* WSnSi2O8 in I-4m2: PBEsol volume 10.8 Å³ per atom
* zinc-blende gallium antimonide: r2SCAN+rVV10 volume 28.5 Å³ per atom